rev-vdW-DF2 gives the reaction TiCl4* + SiCl3* → TiCl3* + SiCl4* on Si-terminated C54-TiSi2(111) (remark: further bonds break past the saddle) a d(Ti–Cl) at the transition state for the bond being cleaved of 3.50 Å, a TS Cl···Si distance (bond formation) of 2.35 Å, a magnitude of the TS imaginary frequency with the slab atoms held fixed of 75 cm-1, a q_ads(TS), net Bader charge of -0.84 e and a zero-point energy correction to the forward activation energy of -0.01 eV.

rev-vdW-DF2 gives the reaction Ti(N(CH3)2)2Cl2* → Ti(N(CH3)2)2Cl* + Cl* on Al-terminated γ-TiAl(110) a d(Ti–Cl) at the transition state for the bond being cleaved of 3.42 Å, a magnitude of the TS imaginary frequency with the slab atoms held fixed of 83 cm-1, a q_ads(TS), net Bader charge of -1.94 e and a zero-point energy correction to the forward activation energy of -0.03 eV.

rev-vdW-DF2 gives the surface reaction Ti(N(CH₃)₂)2Cl₂(ads) + Al(CH₃)₂(ads) → Ti(N(CH₃)₂)2Cl(ads) + Al(CH₃)₂Cl(ads) on aluminum-terminated Al₃Ti(110) (remark: further bonds break past the saddle) a d(Ti–Cl) at the transition state for the bond being cleaved of 3.63 Å, a TS Cl···Al distance (bond formation) of 2.46 Å, a magnitude of the TS imaginary frequency with the slab atoms held fixed of 65 cm-1, a q_ads(TS), net Bader charge of -1.72 e and a zero-point energy correction to the forward activation energy of -0.02 eV.

rev-vdW-DF2 gives the surface dissociation step TiH(NH₂)Cl* + * → TiH(NH₂)* + Cl* on N/Ti-terminated TiN(100) a d(Ti–Cl) at the transition state for the bond being cleaved of 3.53 Å, a magnitude of the TS imaginary frequency with the slab atoms held fixed of 76 cm-1, a q_ads(TS), net Bader charge of -0.62 e and a zero-point energy correction to the forward activation energy of -0.02 eV.